Calculations on the (1 1 0) Ir2Ni5Ga surface in Fmmm (10.4 Å slab) with vdW-DF2 yield a vacuum work function of 5.43 eV.
With r²SCAN+rVV10, we obtain for the (010) surface of WNiAl in Cmmm (14.7 Å film) a vacuum work function of 4.51 eV.
With DFT (PBEsol), we obtain for the (1 1 0) MgGa5 surface in C2/m (7.3 Å slab) a vacuum work function of 3.97 eV.
Calculations on the (100) surface of La3Ni7Cu2 in C2/m (12.3 Å film) with DFT (PBEsol) yield a vacuum work function of 3.53 eV.
With TM, we obtain for the (100) surface of ScHf2Si2 in P4/mbm (14.0 Å film) a vacuum work function of 3.79 eV.
Calculations on the (11-20) surface of CuInSn in R-3m (8.9 Å film) with DFT (PBEsol) yield a vacuum work function of 4.30 eV.
Calculations on the (0 1 0) Ca2Cu2Si surface in C2/c (11.0 Å slab) with HSE06 hybrid DFT yield a vacuum work function of 3.14 eV.
Calculations on the (11-20) surface of NiAs-type NbS in P63/mmc (9.8 Å film) with r2SCAN meta-GGA yield a vacuum work function of 3.94 eV.
With r2SCAN meta-GGA, we obtain for a (11-20) film of RuCo2PtAl4 (about 8 Å thick ({110} on the underlying cubic axes), with Ge for the outermost Al) a vacuum work function of 4.81 eV.
Calculations on the (1 0 0) SrAg3Ga surface in I4mm (7.0 Å slab) with DFT (PBEsol) yield a vacuum work function of 3.80 eV.
Calculations on the (1 0 0) Y5Sn3 surface in I4/mcm (11.9 Å slab) with DFT-LDA yield a vacuum work function of 3.77 eV.
Calculations on the (1 1 0) Ga8Sn surface in I4/mmm (12.3 Å slab) with r2SCAN meta-GGA yield a vacuum work function of 4.38 eV.
With HSE12s, we obtain for the (1 0 0) FeIr2 surface in C2/m (9.3 Å slab) (remark: not the ground state; doubtful) a vacuum work function of 4.73 eV.
Calculations on the (1 1 0) Cs2Pt2NiSe4 surface in Fmmm (11.3 Å slab) with DFT (PBEsol) yield a vacuum work function of 3.97 eV.
With r2SCAN meta-GGA, we obtain for the (1 0 0) SrRhGe3 surface in I4mm (8.8 Å slab) a vacuum work function of 3.78 eV.
Calculations on the (1 1 0) ZrRuCoGa surface in F-43m (8.6 Å slab) with HSE06 hybrid DFT yield a vacuum work function of 3.99 eV.